DFT results

At the PBE+D3(BJ) level, WMoS2Se2 [No. 187] ((0001) biaxial strain, ε = -1.5%) shows a unit-cell edge length a of 3.163 Å, a c-axis length of 12.52 Å, a mass density of 7.681 g/cm³, an average distance from each atom to its closest neighbor of 2.459 Å, a shortest bond length from S to its first coordination sphere of 2.410 Å and a maximum distance from S to its first-shell neighbors of 2.410 Å.
At the MACE-MPA-0 (machine-learned potential) level, Li2Ta2P3Cl3 [No. 38] (remark: doubtful: it relaxed to a cell whose proportions differ from the given one's by over 8%) shows a ΔE_f of -0.65 eV/atom.